According to PBE, Al3PAs2 (space group P3m1) has a mean atomic volume of 22.6 Å³/atom. At the PBE level, RhCo3 (space group No. 36) shows a ρ of 9.781 g cm⁻³, an avg. NN distance rNN of 2.515 Å, a lattice parameter a of 8.271 Å, a b of 5.137 Å, a unit-cell edge length c of 4.471 Å and a mean bond length between the Rh site and its 12 nearest neighbours of 2.568 Å. According to MACE-MPA-0+D3(BJ) (machine-learned potential), InAlAsSb (space group No. 25) (uniaxial strain ∥ [001]: +2.4%) has a mean atomic volume of 28.5 Å³/atom. According to PBE, LiNiVO4 (space group Cmcm) (+3.6% shear strain between [010] and [100]) has an avg. NN distance rNN of 1.799 Å, a minimum first-shell distance around V of 1.698 Å and a maximum first-shell V–neighbour separation r_max of 1.784 Å.